| compound | system | functional | remark | result |
|---|---|---|---|---|
| amorphous SiO2 with a surface Si-CH3 density of 4.1 nm⁻² | C atom (in C4F5; bonded to 3 C) of reacted hexafluorobutadiene (split into C5H3F5 (with CH3 from the slab, with no bond to the surface) and F (on Si)), 0.69 nm⁻² coverage | r²SCAN on r²SCAN+rVV10 geometries | one small patch, and a learned potential made the glass; other products may be lower | atoms-in-molecules (AIM) charge on C in the ground state 0.03 e; net Bader charge of the core-ionized carbon atom, core-hole charge included -1.10 e; Bader electrons gained by the adsorbate upon core-hole creation (overestimates the charge transfer) 0.20 |
| bare Si(100) p(2×2) surface with tilted dimers | C atom (in CO; bonded to O, and to Si of the surface) of reacted W(CO)6 (split into C5O5W (on Si) and CO (on Si)), 0.85 nm⁻² coverage | r²SCAN on r²SCAN+rVV10 geometries | other products may be lower | atoms-in-molecules (AIM) charge on C in the ground state 0.65 e |
| am-HfO2 with a surface F concentration of 6.7 at./nm² | C atom (bonded to H, N and C; one of 2 alike) of intact adsorbed pyridine, 0.84 nm⁻² coverage | r²SCAN on r²SCAN+rVV10 geometries | one small patch, and a learned potential made the glass; the surface is metastable, as it has a lower form | atoms-in-molecules (AIM) charge on C in the ground state 0.56 e; net Bader charge of the core-ionized carbon atom, core-hole charge included -0.71 e; Bader electrons gained by the adsorbate upon core-hole creation (overestimates the charge transfer) 0.13 |
| clean Si-Co-Si trilayer-terminated CoSi2(111) | C atom (bonded to 3 H and N; one of 3 alike) of intact adsorbed NMe3, 0.91 nm⁻² coverage | r²SCAN on r²SCAN+rVV10 geometries | - | atoms-in-molecules (AIM) charge on C in the ground state 0.25 e; net Bader charge of the core-ionized carbon atom, core-hole charge included -0.83 e; Bader electrons gained by the adsorbate upon core-hole creation (overestimates the charge transfer) 0.31 |
| (2×2)-O_hcp/Ru(0001) at θ_O = 0.25 | C atom (bonded to 2 O and C) of intact adsorbed EtCOOH, 0.99 nm⁻² coverage | r²SCAN on r²SCAN+rVV10 geometries | - | atoms-in-molecules (AIM) charge on C in the ground state 1.56 e; net Bader charge of the core-ionized carbon atom, core-hole charge included 0.36 e; Bader electrons gained by the adsorbate upon core-hole creation (overestimates the charge transfer) 0.86 |
| bare TiN(100) | C atom (bonded to 2 C and O, and to Ti of the surface) of intact adsorbed acetylacetone (enol), coverage 0.86 per nm² | r²SCAN on r²SCAN+rVV10 geometries | - | atoms-in-molecules (AIM) charge on C in the ground state 0.15 e; net Bader charge of the core-ionized carbon atom, core-hole charge included -0.64 e; Bader electrons gained by the adsorbate upon core-hole creation (overestimates the charge transfer) 0.58 |
| pristine Mo(110) | C atom (bonded to 2 H and 2 C; one of 2 alike) of intact adsorbed BuSH, 0.89 nm⁻² coverage | r²SCAN on r²SCAN+rVV10 geometries | at best metastable, as a reacted form is lower; the hole is probably overscreened in this small cell; a charge-transfer final state, so the main line may lie higher | net Bader charge of the core-ionized carbon atom, core-hole charge included -1.06 e; Bader electrons gained by the adsorbate upon core-hole creation (overestimates the charge transfer) 0.42 |
| am-Al2O3 with a surface F concentration of 7.2 at./nm² | C atom (in C2H6Ga; bonded to 3 H and Ga; one of 2 alike) of reacted GaMe3 (split into C2H6Ga (on F) and CH3 (on Al)), 0.90 nm⁻² coverage | r²SCAN on r²SCAN+rVV10 geometries | one small patch, and a learned potential made the glass; the surface is metastable, as it has a lower form; other products may be lower | atoms-in-molecules (AIM) charge on C in the ground state -0.44 e; net Bader charge of the core-ionized carbon atom, core-hole charge included -1.24 e; Bader electrons gained by the adsorbate upon core-hole creation (overestimates the charge transfer) 0.09; highest minus lowest initial-state C 1s core-level shift (CLS) among like atoms 0.07 eV |